Calculated properties

Q: What does ωB97M-V//ωB97X-D3(BJ) give for gaseous CuBr2⁺ (cation of: copper dibromide) (remark: a ground state's spin is unsure)?
A: The ground-state spin multiplicity (2S + 1) is 3.